DFT results

H-loss step SiHBr2* → SiBr2* + H* on the ScSi(010) slab (Sc/Si-terminated, bulk cell edges c < a < b) by rev-vdW-DF2 (remark: this method missed its lab check; an adsorbate has partly split; only an estimate, as no saddle converged) => activation barrier from the adsorbed reactant 0.23 eV
reaction Rh(EtCp)(cod)* → Rh(EtCp)* + cod* on Rh(111) precovered with 7.6 O per nm², 1.57 nm² cell, cod: 1,5-cyclooctadiene by RPBE//rev-vdW-DF2 (remark: includes a transfer of charge that depends on the cell, and is probably overstated; the layer has a lower arrangement that the search missed; the search may have missed a lower arrangement of the layer; the path may rise further; only an estimate, as no saddle converged; the reactant is unbound in this method, so this means little) => activation barrier from the adsorbed reactant 1.65 eV
CFCCHC(CF2)O* dissociating to CF2CCHCCF* + O* on Al/Cu-terminated θ-CuAl2(101) by optB88-vdW//rev-vdW-DF2 (remark: the same calculation in rev-vdW-DF2 missed its lab check; the surface itself rearranges) => activation barrier from the adsorbed reactant 0.58 eV
scission of surface-bound CH2NH into surface-bound CH2 and NH on the Si/Ti termination of Ti5Si3(0001) by RPBE//rev-vdW-DF2 (remark: the program warned about an electronic state) => activation barrier from the adsorbed reactant 0.80 eV, energy of the transition state relative to the gas-phase reactant -1.00 eV
bond scission in adsorbed SiF2N(CH3)2 yielding SiFN(CH3)2* + F* on the Ni/Si termination of NiSi(010) (Miller indices for b < a < c) by rev-vdW-DF2 (remark: this method missed its lab check) => activation barrier from the adsorbed reactant 0.49 eV
reaction MoO2(acac)2* → MoO2(acac)* + acac* on Mo(110) precovered with 4.6 NH per nm², 1.75 nm² cell, acac: acetylacetonate by optB88-vdW//rev-vdW-DF2 (remark: the same calculation in rev-vdW-DF2 missed its lab check on clean surfaces' barriers; only an estimate, as no saddle converged) => activation barrier from the adsorbed reactant 1.73 eV, energy of the transition state relative to the gas-phase reactant -3.77 eV, energy of the transition state less that on the clean surface, both relative to the gas 2.15 eV
reaction CH4* → CH3* + H* on Ni-terminated δ-Ni2Si(100) (axes b < a < c) precovered with 7.6 CH3 per nm², 1.05 nm² cell by optB88-vdW//rev-vdW-DF2 (remark: the same calculation in rev-vdW-DF2 missed its lab check on clean surfaces' barriers; the layer rearranges into a higher form than its reference, and a lower one may exist; the search may have missed a lower arrangement of the layer) => activation barrier from the adsorbed reactant 1.97 eV, reverse activation barrier from the separately adsorbed products 0.29 eV, energy of the transition state relative to the gas-phase reactant 1.79 eV, energy of the transition state less that on the clean surface, both relative to the gas 1.14 eV
the reaction AlH2(acac)* → AlH2* + acac* on Al/Ru-terminated RuAl(110), acac: acetylacetonate by RPBE//rev-vdW-DF2 (remark: only an estimate, as no saddle converged) => activation barrier from the adsorbed reactant 3.65 eV, energy of the transition state relative to the gas-phase reactant 0.78 eV
the reaction Al(CH3)2Cl* → Al(CH3)2* + Cl* on Al-terminated Al3Ti(110) precovered with 6.4 I per nm², 1.4 nm² cell by r2SCAN+rVV10//rev-vdW-DF2 (remark: the same calculation in rev-vdW-DF2 missed its lab check on clean surfaces' barriers; the surface itself rearranges; the layer rearranges into a lower form than its reference; an adsorbed state may be short-lived; the layer has a lower arrangement that the search missed; the saddle has no imaginary mode on a rigid slab; counts from the reactant's rearranged layer; the top may be too high, as its layer is in a higher form than the reactant's) => activation barrier from the adsorbed reactant 0.77 eV
the reaction Al(CH3)2Cl* → Al(CH3)Cl* + CH3* on Al/Sc-terminated Al3Sc(111) precovered with 7.7 Br per nm², 1.16 nm² cell by RPBE//rev-vdW-DF2 (remark: the reactant is unbound in this method, so this means little) => activation barrier from the adsorbed reactant 2.95 eV
the reaction PtO(CH2CHCH2)* → Pt(CH2CHCH2)* + O* on Pt(111) by r2SCAN+rVV10//rev-vdW-DF2 (remark: the same calculation in rev-vdW-DF2 missed its lab check) => activation barrier from the adsorbed reactant 0.02 eV
the reaction Si2H6* → 2 SiH3* on Si-terminated Mo3Si(110) precovered with 7.4 Br per nm², 1.35 nm² cell by rev-vdW-DF2 (remark: this method missed its lab check on clean surfaces' barriers; the saddle has no imaginary mode on a rigid slab; the layer rearranges into a higher form than its reference, and a lower one may exist; the saddle is mainly another motion than the bond's breaking) => activation barrier from the adsorbed reactant 3.16 eV, energy of the transition state relative to the gas-phase reactant 2.85 eV
splitting of SiCl(CH3)3* into co-products SiCl(CH3)2* and CH3* on the (111) face of nickel by RPBE//rev-vdW-DF2 (remark: a lower path, on which other bonds change too, may exist; the reactant is unbound in this method, so this means little) => activation barrier from the adsorbed reactant 1.89 eV
reaction Cu(Me-amd)* → Cu* + Me-amd* on Al/Cu-terminated η2-CuAl(001) (axes b < c < a), Me-amd: N,N'-dimethylacetamidinate by r2SCAN+rVV10//rev-vdW-DF2 (remark: the same calculation in rev-vdW-DF2 missed its lab check) => activation barrier from the adsorbed reactant 0.68 eV, energy of the transition state relative to the gas-phase reactant -4.28 eV
CH3CH2CH2CH* → CH3CH2CH2C* + H* on the Si/Ti-terminated C54-TiSi2(131) surface (lattice parameters a < b < c) by r2SCAN+rVV10//rev-vdW-DF2 (remark: the same calculation in rev-vdW-DF2 missed its lab check) => activation barrier from the adsorbed reactant 0.88 eV
CH2CO(a) → CH2C(a) + O(a) on the Ir(100) facet by rev-vdW-DF2 (remark: this method missed its lab check) => activation barrier from the adsorbed reactant 0.84 eV, energy of the transition state relative to the gas-phase reactant -1.56 eV